Simulation summary

rev-vdW-DF2 gives the band of the antisymmetric Al-O stretch of O bonded to three Al and Mo (2 modes per cell) at the reacting site after the step MoCl5 → MoCl4* + Cl* on bare α-Al2O3(0001) (1.4 nm² cell) (remark: not checked against measurements; the product may have lower forms; less sure, as it couples to atoms that were held) an infrared intensity per cell for polarization perpendicular to the surface of 43 km/mol.

r²SCAN+rVV10 predicts that the band of the rock of CH3 bonded to N (mixed with the antisymmetric deformation of CH3 bonded to N; the highest in wavenumber of 3 such; 2 modes per cell) at the reacting site before the step N-Hf(NH2)(NMe2)2* + NH3 → N-Hf(NH2)2(NMe2)* + HNMe2 (earlier: Hf(NMe2)4 binds at N-H and loses NMe2 as HNMe2, then NH3 replaces the grafted group's NMe2 with NH2, releasing HNMe2) on β-Si3N4(0001) surface terminated with 6.0 NH2 and 6.0 NH per nm² (A_cell = 1.5 nm²) (remark: not checked against measurements) has an infrared intensity per cell for polarization perpendicular to the surface of 17 km/mol.

PBEsol gives the band of the symmetric C-H stretch of CH2 bonded to C and N (the higher in wavenumber of 2 such; one mode per cell) at the reacting site before the step (O)2Hf(NEtMe)2* + H2O → (O)2Hf(NEtMe)(OH)* + HNEtMe (earlier: Hf(NEtMe)4 binds at O-H and loses NEtMe as HNEtMe, then the grafted group loses NEtMe as HNEtMe to another O-H) on amorphous SiO2 with 4.1 OH/nm² (A_cell = 1.5 nm²) (remark: not checked against measurements; one small patch, and a learned potential made the glass) an infrared intensity per cell for polarization perpendicular to the surface of 2.0 km/mol.

r²SCAN+rVV10 gives the band of the bend of SnH bonded to three Si (2 modes per cell) at the reacting site after the step GeH4(g) → GeH3* + H* (at the two atoms of one dimer (bare Si and bare Sn)) on clean 2×1-reconstructed Si(001) surface (A_cell = 2.4 nm²) (remark: not checked against measurements; the product may have lower forms) an infrared intensity per cell for polarization perpendicular to the surface of 0.6 km/mol.

rev-vdW-DF2 gives the band of the bend of OH bonded to two Hf (the 2nd highest in wavenumber of 3 such; one mode per cell) at the reacting site before the step O-H* + O-HfCl3* → (O)2HfCl2* + HCl (earlier: HfCl4 binds at O-H and loses Cl as HCl; one surface proton had also moved) on hydroxylated monoclinic HfO2(001) slab carrying 7.6 bridging OH groups per square nanometer (A_cell = 1.1 nm²) (remark: not checked against measurements) an infrared intensity per cell for polarization perpendicular to the surface of 0.7 km/mol.

PBEsol gives the band of the Hf-O stretch of O bonded to Hf and two W (mixed with the W-O stretch of O bonded to Hf and two W; one mode per cell) at the reacting site after the step HfCl4 → HfCl3* + Cl* on W(110)-(2×1)-O with O in threefold hollows at half-monolayer coverage (A_cell = 1.1 nm²) (remark: not checked against measurements; the product may have lower forms) an infrared intensity per cell for polarization perpendicular to the surface of 30 km/mol.

rev-vdW-DF2 predicts that the band of the scissor of CH2 bonded to C and Ru (mixed with the antisymmetric deformation of CH3 bonded to Pt; C-C stretch of CH2 bonded to C and Ru; one mode per cell) at the reacting site after the step Pt(MeCp)Me3 → C9H15Pt* + H* (Pt(MeCp)Me3 dissociates at a C-H bond of the ring's methyl) on clean Ru(0001) (A_cell = 1.0 nm²) (remark: not checked against measurements; the product may have lower forms) has an infrared intensity per cell for polarization perpendicular to the surface of 0.8 km/mol.

PBEsol predicts that the band of the bend of CH bonded to two C (mixed with the bend of CH bonded to two C and two Co; the highest in wavenumber of 3 such; one mode per cell) at the reacting site after the step aniline → NHPh* + H* (aniline dissociates at a bond to H) on clean Co(0001) (A_cell = 0.8 nm²) (remark: not checked against measurements; the product may have lower forms) has an infrared intensity per cell for polarization perpendicular to the surface of 0.4 km/mol.

PBEsol predicts that the band of the bend of OH bonded to two Zn (the lower in wavenumber of 2 such; one mode per cell) at the reacting site after the step O-H* + HfCl4 → O-HfCl3* + HCl on amorphous InGaZnO4 with 6.9 OH/nm² (A_cell = 1.2 nm²) (remark: not checked against measurements; one small patch, and a learned potential made the glass; the product may have lower forms) has an infrared intensity per cell for polarization perpendicular to the surface of 0.0 km/mol.

r²SCAN+rVV10 gives the band of the bend of OH bonded to Si (mixed with the Si-O stretch of OH bonded to Si; 2 modes per cell) at the reacting site after the step O-H* + HfCl4 → O-HfCl3* + HCl on Si0.5Ge0.5(100) with every dimer's Si capped by OH and its Ge by H, the OH groups on alternate sides of the row (A_cell = 1.2 nm²) (remark: not checked against measurements; one random arrangement of the alloy; the product may have lower forms) an infrared intensity per cell for polarization perpendicular to the surface of 83 km/mol.

r²SCAN+rVV10 predicts that the band of the wag of CH2 bonded to C and Rh (mixed with the rock of CH3 bonded to C; one mode per cell) at the reacting site after the step ZnEt2 → ZnEt* + Et* on clean Rh(111) (A_cell = 1.0 nm²) (remark: not checked against measurements; the product may have lower forms) has an infrared intensity per cell for polarization perpendicular to the surface of 1.3 km/mol.

rev-vdW-DF2 gives the band of the bend of CH bonded to two C and Ru (the 2nd highest in wavenumber of 6 such; one mode per cell) at the reacting site after the step RuCp2 → Ru(C5H5)* + C5H5* on clean Mo(110) (A_cell = 1.1 nm²) (remark: not checked against measurements; the product may have lower forms) an infrared intensity per cell for polarization perpendicular to the surface of 0.0 km/mol.